Formula & Space group & System & Functional & Remark & Result & experiment \\
\hline
Ag2PdHg2Cl8 & C2/m & - & r²SCAN+rVV10 & - & calculated density 5.153 g/cm³; average nearest-neighbour interatomic distance 2.364 Å; lattice parameter a 7.903 Å; b 7.218 Å; c-axis lattice parameter 11.43 Å; β (conventional cell) 95.30 degrees & - \\
NbRu5PtAl5 & I-4m2 & - & r2SCAN & - & calculated density 9.314 g/cm³; average nearest-neighbour interatomic distance 2.590 Å; lattice parameter a 4.267 Å; c-axis lattice parameter 18.18 Å; mean distance between the platinum site and the 14 closest atoms 2.792 Å & - \\
Hf2VSe4Te2 & Cm & - & r²SCAN+D3(BJ) & - & calculated density 7.074 g/cm³; average nearest-neighbour interatomic distance 2.638 Å; lattice parameter a 19.29 Å; b 3.692 Å; c-axis lattice parameter 6.453 Å; β (conventional cell) 90.12 degrees & - \\
Ga5InN6 & Pmm2 & - & r2SCAN & - & calculated density 6.280 g/cm³; average nearest-neighbour interatomic distance 1.965 Å; lattice parameter a 3.236 Å; b 9.760 Å; c-axis lattice parameter 4.584 Å; mean distance between the indium site and the 4 closest atoms 2.130 Å & - \\
rock salt tin telluride & Fm-3m & -0.8% uniaxial strain parallel to [001] & r2SCAN & - & calculated density 6.361 g/cm³; average nearest-neighbour interatomic distance 3.162 Å; shortest Te–neighbor distance in the first coordination shell 3.162 Å; first-shell Te bond distance (max.) 3.189 Å; average transverse strain 0.022 % & unstrained SnTe (Fm-3m): density = 6.5 g/cm³ \\
MoMnAs & P4/nmm & - & r2SCAN & - & calculated density 8.027 g/cm³; average nearest-neighbour interatomic distance 2.468 Å & - \\
Ta3TiMn8Ga4 & Pm-3m & - & PBEsol & - & calculated density 10.48 g/cm³; average nearest-neighbour interatomic distance 2.557 Å; lattice parameter a 5.920 Å; mean distance between the gallium site and the 8 closest atoms 2.563 Å & - \\
Cu6Pb & R-3m & - & r2SCAN & - & calculated density 10.07 g/cm³; average nearest-neighbour interatomic distance 2.459 Å; lattice parameter a 4.102 Å; c-axis lattice parameter 19.99 Å; mean distance between the lead site and the 8 closest atoms 2.781 Å & - \\
Ag3HfBr7 & Cm & - & PBEsol & - & calculated density 4.966 g/cm³; average nearest-neighbour interatomic distance 2.559 Å; lattice parameter a 8.909 Å; b 9.805 Å; c-axis lattice parameter 8.325 Å; β (conventional cell) 102.6 degrees & - \\
Cs2InBiBr6 & Fm-3m & - & HSE06 & - & calculated density 4.205 g/cm³; average nearest-neighbour interatomic distance 3.153 Å; lattice parameter a 11.91 Å; mean distance between the indium site and the 6 closest atoms 3.095 Å & - \\
MoRu8 & I4/mmm & - & PBEsol & - & calculated density 12.28 g/cm³; average nearest-neighbour interatomic distance 2.661 Å; lattice parameter a 8.042 Å; c-axis lattice parameter 3.784 Å; mean distance between the ruthenium site and the 12 closest atoms 2.677 Å & - \\
RbBaCl3 & P4/mbm & - & HSE06 & - & calculated density 2.780 g/cm³; average nearest-neighbour interatomic distance 3.118 Å; lattice parameter a 8.102 Å; c-axis lattice parameter 5.991 Å; mean distance between the barium site and the 6 closest atoms 3.024 Å & - \\
La4Pd3Li & Pmm2 & - & r2SCAN & - & calculated density 6.926 g/cm³; average nearest-neighbour interatomic distance 2.973 Å; lattice parameter a 4.012 Å; b 4.793 Å; c-axis lattice parameter 11.00 Å; mean distance between the palladium site and the 9 closest atoms 3.106 Å & - \\
Sr2Pt3Ag4 & Fmmm & - & PBEsol & - & calculated density 11.18 g/cm³; average nearest-neighbour interatomic distance 2.819 Å; lattice parameter a 5.392 Å; b 9.431 Å; c-axis lattice parameter 13.93 Å; mean distance between the platinum site and the 8 closest atoms 2.774 Å & - \\
Pt2Ir3Al5 & P4/mmm & - & r2SCAN & - & calculated density 13.19 g/cm³; average nearest-neighbour interatomic distance 2.611 Å; lattice parameter a 2.901 Å; c-axis lattice parameter 16.48 Å; Ir-site bond distance averaged over the first neighbor shell 2.737 Å & - \\
Mo4IrRhCu2 & P4/mmm & - & r2SCAN & - & calculated density 11.84 g/cm³; average nearest-neighbour interatomic distance 2.628 Å; lattice parameter a 3.716 Å; c-axis lattice parameter 8.185 Å; mean distance between the copper site and the 12 closest atoms 2.718 Å & - \\
VNi2Si2 & I4/mmm & - & r2SCAN & - & calculated density 6.086 g/cm³; average nearest-neighbour interatomic distance 2.332 Å; lattice parameter a 3.466 Å; c-axis lattice parameter 10.20 Å; mean distance between the vanadium site and the 16 closest atoms 2.891 Å & - \\
graphitic zinc oxide & - & - & PBEsol & - & calculated density 5.941 g/cm³; average nearest-neighbour interatomic distance 1.975 Å; lattice parameter a 3.421 Å; c-axis lattice parameter 4.489 Å; mean distance between the oxygen site and the 3 closest atoms 1.975 Å & ZnO (zincite, P63mc): density = 5.68 g/cm³ (specific gravity) \\
TiGeO4 & P-42_1m & - & r2SCAN & - & calculated density 5.152 g/cm³; average nearest-neighbour interatomic distance 1.903 Å; lattice parameter a 4.496 Å; c-axis lattice parameter 5.884 Å; mean distance between the titanium site and the 6 closest atoms 1.958 Å & - \\
ordered Ge0.8Sn0.2S0.2Te0.4Se0.4 & C2/m & - & r2SCAN & - & calculated density 5.628 g/cm³; average nearest-neighbour interatomic distance 2.663 Å; lattice parameter a 13.12 Å; b 5.828 Å; c-axis lattice parameter 9.176 Å; β (conventional cell) 134.0 degrees & - \\
GeSi10C5 & P3m1 & at p = 16 GPa & r2SCAN & - & calculated density 3.737 g/cm³; average nearest-neighbour interatomic distance 1.976 Å; shortest Ge–neighbor distance in the first coordination shell 1.847 Å; first-shell Ge bond distance (max.) 1.847 Å; volume change -21.03 % & - \\
ZrW2SeS5 & Cm & - & r²SCAN+rVV10 & - & calculated density 6.467 g/cm³; average nearest-neighbour interatomic distance 2.398 Å; lattice parameter a 5.743 Å; b 10.44 Å; c-axis lattice parameter 5.979 Å; β (conventional cell) 90.21 degrees & - \\
Mn3PdNi4 & Pmm2 & - & PBEsol & not the ground state; doubtful & calculated density 9.217 g/cm³; average nearest-neighbour interatomic distance 2.474 Å; lattice parameter a 2.571 Å; b 3.436 Å; c-axis lattice parameter 10.32 Å; mean distance between the manganese site and the 12 closest atoms 2.531 Å & - \\
ordered Mg0.5Hg0.25Cd0.25Te & P3m1 & - & HSE06 & - & calculated density 5.238 g/cm³; average nearest-neighbour interatomic distance 2.812 Å; lattice parameter a 4.610 Å; c-axis lattice parameter 15.02 Å; mean distance between the cadmium site and the 4 closest atoms 2.839 Å & - \\